Simulation summary

When a Si dangling bond (backed by two N and one O) near the interface of Si4O5N2 on Si(001) (4.1 Å into the amorphous Si4O5N2 from interface 1, total charge 0, reaction: Si-F + H2O → Si-OH + HF) is calculated with HISS + transition-state theory with a kT/h prefactor (remark: one path at one site in one model; an end point may not be fully relaxed; not checked against measurements), the log10 of the zero-point-energy-corrected forward reaction frequency in Hz (s⁻¹) at 125 °C is -8.3 and the log10 of the zero-point-energy-corrected forward reaction frequency in Hz (s⁻¹) at 400 °C is 0.6.
We ran DFT (PBEsol) on Mg-substituted anatase TiO2 with 1 Mg on the Ti sublattice and 1 vacancy on the O sublattice per 16 f.u. (stress-free Pm cell, most stable ordering found, in the frame of the ideal anatase cell with a ≤ b) (remark: not checked against measurements; includes local shifts around the defects) and found that its mean polar off-centring of titanium along the a axis is 0.000 Å, its mean polar off-centring of titanium along the b axis is 0.002 Å and its c component of the average Ti polar displacement is 0.002 Å.
We ran harmonic transition-state theory on rev-vdW-DF2 on SiBrCH3(a) → CH3(a) + SiBr(a) at the Si-terminated MoSi2(112) surface, tetragonal polymorph (remark: this method missed its lab check on barriers; the surface itself rearranges) and found that its 200 °C forward rate constant, log10(k/s⁻¹) is 0.4, its 300 °C forward rate constant, log10(k/s⁻¹) is 2.5, its 400 °C forward rate constant, log10(k/s⁻¹) is 4.0 and its log10 k_b (s⁻¹ per site, unit coverages) at 300 °C is 1.0.
When an O atom (neighbours Ga at 1.81 Å (which has 4 O), Zn at 1.88 Å (4 O), Zn at 1.95 Å (4 O)) in low-density amorphous InGaZnO4 (5.53 g/cm³) (pristine, quenched model 6) is calculated with r2SCAN ΔSCF (remark: not checked against measurements; a learned potential made the glass), the O 1s chemical shift in binding energy, referenced to the average of all O sites in the defect-free film is -0.38 eV.
We ran ωB97M-V/SMD//B3LYP-D4 with no outer waters on the complexation equilibrium [Fe(H2O)6]²⁺ + C3H3N2⁻ ⇌ [Fe(C3H4N2)(OH)(H2O)4]⁺ + H2O in water (ligand, in any protonation state: imidazole) (remark: this method missed its lab check; the method's mean absolute error on like measurements is 8.1 log units) and found that its log10 of the stability constant at 25 °C is 10.8 and its Δ_rG° at 25 °C is -61.6 kJ mol⁻¹.
When Ag_Si in Ti5Si3 (pentatitanium trisilicide) [P6_3/mcm] is calculated with PBEsol on r2SCAN geometries (remark: not checked against measurements), the Ag impurity formation energy, referenced to bulk Ag and bulk Si is 2.94 eV.
When Hf(NH)Br2* → HfBr2* + NH* on Hf/N-terminated HfN(100) is calculated with harmonic transition-state theory on optB88-vdW//rev-vdW-DF2 (remark: the same calculation in rev-vdW-DF2 missed its lab check on barriers; the program warned about an electronic state), the 200 °C forward rate constant, log10(k/s⁻¹) is -8.4, the 300 °C forward rate constant, log10(k/s⁻¹) is -4.6, the 400 °C forward rate constant, log10(k/s⁻¹) is -2.0 and the log10 k_b (s⁻¹ per site, unit coverages) at 300 °C is 7.6.
We ran r2SCAN with semicore states on an O atom (bonded to 4 Zn at 1.90 to 2.05 Å) in amorphous In-Ga-Zn oxide (In:Ga:Zn = 1:1:2) (defect-free, quenched sample 5) (remark: such values missed their lab check; a learned potential made the glass) and found that its ¹⁷O QCC (C_Q) is -0.84 MHz.
When Mo (molybdenum) [Im-3m] (fully relaxed (123)[-1-11] shear deformation) is calculated with DFT (PBEsol), the true (Cauchy) shear stress when sheared by 19.2% is 16.2 GPa and the true (Cauchy) shear stress when sheared by 21% is 15.7 GPa.
When an O atom (bonded to 3 Ga and 1 Zn; to 2 Ga and 1 Zn without the defect; 3.00 Å from the defect) at interstitial H (charge -1; as H on metal; nearest metals Zn at 1.6 Å, Ga at 2.4 Å, Zn at 2.8 Å, Zn at 2.9 Å and Zn at 3.0 Å) in amorphous In-Ga-Zn-O (In:Ga:Zn = 1:3:6) is calculated with LAK on r2SCAN geometries (remark: such values missed their lab check; a learned potential made the glass; usually not the lowest form at this charge), the ¹⁷O QCC (C_Q) is -2.77 MHz.
We ran DFT (r2SCAN) on polar orthorhombic (Pca21) Hf0.5Zr0.5O2 with La on 18.8% of the cation sites and compensating vacancies on 4.69% of the O sites (stress-free, one quasi-random Hf13Zr13La6O61 cell, single domain, axis 1 the long one and 3 along the polarization as counted from fluorite) (remark: not checked against measurements; the polar phase is strongly distorted) and found that its elastic tensor component C11 is 294 GPa, its elastic tensor component C22 is 331 GPa, its elastic tensor component C33 is 326 GPa, its elastic tensor component C23 is 122 GPa, its elastic tensor component C13 is 104 GPa and its elastic tensor component C12 is 118 GPa.
When the gas-phase reaction Fe(C2Me2)(CO)4 → Fe(C2Me2)(CO)3 + CO (C2Me2: 2-butyne) is calculated with PBE0-D3(BJ) (remark: this method missed its lab check), the bond dissociation enthalpy at 298 K is 76.5 kJ mol⁻¹ and the ΔS(298 K, 1 bar) for the reaction is 164 J/(mol K).
When W_Co in fluorite-type cobalt disilicide [Fm-3m] is calculated with DFT (PBEsol) (remark: not checked against measurements), the Ω_rel is 10.3 Å3, the biaxial strain coefficient of the defect formation energy ((001) plane, tensile positive), lowest value over all orientations is -294 meV/%, the max. slope of formation energy vs. (001) in-plane biaxial tensile strain across orientational variants of the defect is 1 meV/%, the lowest slope of formation energy vs. tensile strain among defect orientations, uniaxial stress along [100] is -91 meV/% and the dE_f/dε for uniaxial stress ∥ [100] (ε > 0 in tension, max. over orientations) is 92 meV/%.
When H_i in a-In-Ga-Zn-O (In:Ga:Zn = 4:1:1) (charge state -1, H forms a hydroxyl on an O with one Zn (2.07 Å) and two In neighbours (2.25, 2.31 Å), nearest other O 2.51 Å from H) is calculated with DFT (r2SCAN) (remark: a learned potential made the glass; this method's wavenumbers just missed their lab check), the O-H stretching frequency in the harmonic approximation is 3586 1/cm, the O–H bond length is 0.969 Å and the Bader atomic charge of H is 0.54 e.
We ran optB86b-vdW on a stack of two antiparallel HfSe2 monolayers slipping from the AbC AcB to the AbC BaC stacking sequence (site letters run upward through the stack, cations lowercase and anions uppercase) (remark: not checked against measurements; sensitive to the choice of valence shells) and found that its shear domain-wall energy per unit length in the FK model is 0.643 eV/nm, its tensile domain wall energy (Frenkel-Kontorova model) is 1.007 eV/nm and its domain wall (DW) width (tensile type, Frenkel-Kontorova estimate) is 7.00 nm.
We ran DFT (PBEsol) on the band of the rock of NH2 bonded to Si (one mode per cell) at the reacting site after the step NH3(g) → NH2* + H* (at the two atoms of one dimer (bare Si and bare Si)) on clean 2×1-reconstructed Si(001) surface (2.4 nm² per periodic cell) (remark: the product may have lower forms) and found that its wave number (harmonic) is 785 1/cm.
When the reaction 7 Al(CH3)3(g) + TiI4(g) → Al3Ti(s) + 4 AlI(g) + 21 CH3(g) is calculated with r2SCAN+rVV10//rev-vdW-DF2 (remark: this method missed its lab check, putting depositions too far uphill), the electronic energy of reaction is 40.43 eV, the reaction free energy at 200 °C with each gas at 1 bar is 27.64 eV, the reaction free energy at 300 °C with each gas at 1 bar is 25.37 eV and the reaction free energy at 400 °C with each gas at 1 bar is 23.12 eV.
We ran ωB97M-V/C-PCM//B3LYP-D4 on the aqueous cleavage of the Si-O bond of Si(OH)3-OSi(OH)3 (a cluster model of SiO2) by water (helped by NH4⁺) (explicit solvation by 3 further H2O, 1 mol dm⁻³ etchant, by an associative mechanism) (remark: this method missed its lab check; in ωB97M-V/SMD it lies below a neighboring minimum, so is no barrier from that side) and found that its ΔG‡(TS1) vs. separated reactants (Si–O formation, 25 °C) is 59.1 kJ mol⁻¹ and its TS2 free energy referenced to the free reactants (H-transfer step, T = 25 °C) is 74.7 kJ mol⁻¹.
We ran scalar-relativistic Hartree-Fock on an isolated pair of neutral Sr and Rh atoms (lowest electronic state found, relative to the separate atoms) (remark: not checked against measurements) and found that its pair potential V(r) at r = 0.3 Å is 10295.2 eV, its pair potential V(r) at r = 0.35 Å is 6977.0 eV, its pair potential V(r) at r = 0.4 Å is 4969.2 eV, its pair potential V(r) at r = 0.45 Å is 3491.3 eV, its pair potential V(r) at r = 0.5 Å is 2507.4 eV and its pair potential V(r) at r = 0.6 Å is 1407.8 eV.
We ran PBEsol + Kubo-Greenwood on randomly placed Mo atoms on Ta sites in Ta2N (tantalum heminitride) [P-3m1] (c = 12.1/100 per lattice site, or 18% relative to Ta sites only, static ions, directional average) (remark: not checked against measurements; a cell changed shape, which a film might not allow) and found that its residual resistivity ρ_0 is 42.6 μΩ cm and its residual electrical resistivity normalized by defect concentration is 3.5 μΩ cm per % of sites.
When the gas-phase reaction Ir(allyl)(CO)3 → Ir(allyl)(CO)2 + CO is calculated with a collision-limit estimate on CCSD(T)//PBE0-D3(BJ) (remark: not checked against measurements), the upper-bound log10 k(p→∞) at 200 °C, with k in s⁻¹ is 11.1, the upper-bound log10 k(p→∞) at 300 °C, with k in s⁻¹ is 12.3 and the upper-bound log10 k(p→∞) at 400 °C, with k in s⁻¹ is 13.1.
When gaseous Mg(NH2)2 (name: diamidomagnesium) is calculated with ωB97X-D3(BJ), the stockholder (Hirshfeld) charge on Mg is 0.70 e and the net Hirshfeld charge per NH₂ group is -0.35 e.
We ran RPBE on a single Cu adatom on Ni(111) (remark: the same calculation in r2SCAN+rVV10 missed its lab check on metal adatoms) and found that its adatom adsorption energy E_ads (gas-phase atom as zero, negative if bound) is -2.529 eV.
When Pca2_1 Hf0.5Zr0.5O2:Y with 6.25% Y on the cation sublattice and 1.56% compensating plus 1.56% uncompensated V_O on the O sublattice (zero external stress, one Hf15Zr15Y2O62 SQS supercell, one domain, index 1 for the long axis and 3 for the polar axis, pointing along P relative to fluorite) is calculated with DFT (PBEsol) (remark: not checked against measurements), the elastic tensor component C11 is 352 GPa, the elastic tensor component C22 is 364 GPa, the elastic tensor component C33 is 355 GPa, the elastic tensor component C23 is 124 GPa, the elastic tensor component C13 is 114 GPa and the elastic tensor component C12 is 144 GPa.